First-principles data

Calculations on scandium atom in place of aluminum at the Σ5 [001](310) symmetric tilt grain boundary in L12 Al$_{3}$Sc (substituting for Al 2.5 Å from the boundary plane, one antisite atom per 1.06 nm²) with r2SCAN (remark: not checked against measurements) yield a segregation energy relative to a substitutional site in bulk Al$_{3}$Sc (negative = favorable segregation) of -0.70 eV.